According to PBEsol ΔSCF on r2SCAN+rVV10 geometries, a C atom (in CO; bonded to O, and to Ru of the surface) of reacted CoCp(CO)2 (split into C6H5CoO (on Ru) and CO (on Ru)) on bare Ru(0001) (coverage 0.99 per nm²) (remark: not checked against measurements; other products may be lower) has a C 1s core-level shift relative to C bonded to O and Co in gas-phase CoCp(CO)2, after adding the work function of the adsorbate-free surface of -2.01 eV.
At the r2SCAN ΔSCF on r2SCAN+rVV10 geometries level, a C atom (in C9H17HfN2O3; bonded to 3 H and N; one of 3 alike) of the adsorbed product of the step O-Hf(C5H5)(NMe2)2* + O3 → O-Hf(C5H5)(NMe2)(NMeCH2-OOOH)* (earlier: HfCp(NMe2)3 binds at O-H and loses NMe2 as HNMe2) on HfO2(-111) (monoclinic, hydroxylated, 2.3 terminal OH nm⁻² + 2.3 bridging OH nm⁻²) (adsorption density 0.76 nm⁻²) (remark: not checked against measurements; the product may have lower forms) shows a C 1s core-level shift (CLS) from the C site with 3 H and one N as bonded neighbors in gas-phase Hf(C5H5)(NMe2)3 of -0.51 eV, a ΔBE_initial(C 1s) vs. C bonded to 3 H and N in HfCp(NMe2)3(g) of 0.60 eV and a final-state contribution to the C 1s core-level shift relative to C bonded to 3 H and N in gas-phase HfCp(NMe2)3 of -1.11 eV.